DFT results

We ran PBEsol on CdZn2S2Te [P3m1] and found that its heat of formation is -0.6 eV atom⁻¹.
We ran SevenNet-0 (machine-learned potential) on Be4Se3O [P-43m] and found that its heat of formation is -1.0 eV atom⁻¹.
When BeZn5S4Te2 [Cm] is calculated with r²SCAN, the heat of formation is -0.8 eV atom⁻¹.
We ran MS0 on In7P5Sb2 [R3m] (remark: doubtful: it includes the strain energy of another functional's geometry) and found that its heat of formation is -0.2 eV atom⁻¹.
When La2YNi2 [Cmmm] is calculated with r²SCAN+rVV10, the heat of formation is -0.2 eV atom⁻¹.
We ran MACE-MPA-0 (machine-learned potential) on NaLi2Se9 [Imm2] and found that its heat of formation is -0.4 eV atom⁻¹.
When MgZnHgO3 [P2/m] is calculated with PBEsol, the heat of formation is -1.5 eV atom⁻¹.
We ran LAK on BePd2 [I4/mmm] and found that its heat of formation is -0.4 eV atom⁻¹.
We ran LDA on LaPt2Al2B [P4/mmm] and found that its heat of formation is -0.7 eV atom⁻¹.
We ran GAM on NiAgGaAl [F-43m] and found that its heat of formation is -0.2 eV atom⁻¹.
We ran vdW-DF3-opt2 on KTlPdCl3Br [Pm] and found that its heat of formation is -1.2 eV atom⁻¹.
We ran rVV10 on Mg3CdAt8 [I-42m] and found that its heat of formation is -0.9 eV atom⁻¹.
When K2GaCoO4 [Pm] is calculated with r²SCAN, the heat of formation is -1.6 eV atom⁻¹.
When BaH4O2BrCl [Cm] is calculated with MACE-MPA-0 (machine-learned potential), the heat of formation is -1.6 eV atom⁻¹.
We ran HSE06 on BaAgO2 [P4/mmm] and found that its heat of formation is -1.4 eV atom⁻¹.
We ran RPA@r²SCAN on ordered Cs0.5Rb0.5LaO2 [P-6m2] and found that its heat of formation is -2.8 eV atom⁻¹.
We ran LDA on InGeGaTe3 [P3m1] (remark: doubtful: it includes the strain energy of another functional's geometry) and found that its heat of formation is -0.2 eV atom⁻¹.
We ran r²SCAN on ordered HfS2Br1.5Cl0.5 [P1] (remark: doubtful: it includes the strain energy of another functional's geometry) and found that its heat of formation is -1.5 eV atom⁻¹.
When YNiP2 [I-4m2] is calculated with PBEsol, the heat of formation is -1.1 eV atom⁻¹.
When ordered Na0.5Li0.5InTe2 [I-4] is calculated with HSE06, the heat of formation is -0.7 eV atom⁻¹.
We ran HSE06 on Nb2CrCu [Fm-3m] (remark: doubtful: it includes the strain energy of another functional's geometry) and found that its heat of formation is 0.4 eV atom⁻¹.
We ran PET-OMat-S (machine-learned potential) on Li2PbGeS4 [I-42m] and found that its heat of formation is -0.8 eV atom⁻¹.
When AuAlS2 [Pccm] is calculated with r²SCAN+rVV10+SOC, the heat of formation is -0.8 eV atom⁻¹.
When ordered InAs0.8Sb0.2 [I-4m2] is calculated with AM05, the heat of formation is -0.2 eV atom⁻¹.
When BiGaO3 [Cm] is calculated with r²SCAN+D4, the heat of formation is -1.7 eV atom⁻¹.
When ThSi2-type BaGe2 [I41/amd] is calculated with PBEsol, the heat of formation is -0.6 eV atom⁻¹.
We ran PBEsol on Au3Al [P63/mmc] and found that its heat of formation is -0.2 eV atom⁻¹.
When Pb2Ge3 [R3m] is calculated with r²SCAN-L (remark: doubtful: it includes the strain energy of another functional's geometry), the heat of formation is 0.2 eV atom⁻¹.
We ran PET-OMAD-S (machine-learned potential) on Au3Hg2 [I4/mmm] and found that its heat of formation is 0.0 eV atom⁻¹.
We ran r²SCAN on Na2PdClBr3 [Amm2] and found that its heat of formation is -1.3 eV atom⁻¹.
We ran r²SCAN+D3(BJ) on Sr2GeN2F2 [P-3m1] and found that its heat of formation is -2.0 eV atom⁻¹.
When Ag2ZnSiSe2S2 [C2] is calculated with MS-PBEl, the heat of formation is -0.4 eV atom⁻¹.